DFT results

1. Hf3SiO8 [P-43m]: r²SCAN piezoelectric stress coefficient e_33 maximized over crystal orientation 1.82 C/m², maximum d_33 over all directions 10.3 pC/N, highest piezoelectric d constant for shear deformation 17.9 pC/N, magnitude of the hydrostatic piezoelectric coefficient d_h 0.0 pC/N, piezoelectric voltage constant g_33 maximized over crystal orientation 54.3 mV m/N, maximum k_t² 5.2 %